DFT results

We ran r²SCAN+rVV10 on initially bare TiN(100), after adsorbing 1.4 S per nm² (0.71 nm² cell) (remark: a rebuilt layer, which a real surface needn't reach) and found that its mean net atomic charge (Bader) of added S with 1 Ti neighbors is -0.88 e and its average S–Ti distance for added S with 1 bonded Ti neighbours is 2.127 angstrom.
We ran r²SCAN+rVV10 on initially bare rutile TiO2(110), after replacing 7.8 O per nm² by S (1.15 nm² cell) (remark: sensitive to the slab's thickness) and found that its mean net atomic charge (Bader) of added S with 3 Ti neighbors is -0.91 e and its average S–Ti distance for added S with 3 bonded Ti neighbours is 2.449 angstrom.
We ran r²SCAN+rVV10 on the GaN(0001) surface with 3/4 ML NH2 and 1/4 ML NH3 atop Ga, after substitution of Cl for 2.9 NH2 per nm² (A = 1.05 nm² per surface cell) (remark: the polar slab has an unscreened field) and found that its mean net atomic charge (Bader) of added Cl with 1 Ga neighbors is -0.66 e and its average Cl–Ga distance for added Cl with 1 bonded Ga neighbours is 2.250 angstrom.
We ran r²SCAN+rVV10 on α-quartz SiO2(10-10) with 7.6 vicinal silanols per nm², after replacing 7.6 OH per nm² by Cl (1.31 nm² cell) and found that its mean net atomic charge (Bader) of added Cl with 1 Si neighbors is -0.78 e and its average Cl–Si distance for added Cl with 1 bonded Si neighbours is 2.016 angstrom.